First-principles data

* AgPdSrK (space group Amm2, #38): PBEsol (remark: without LO-TO splitting) highest optical phonon frequency at Γ 151 cm⁻¹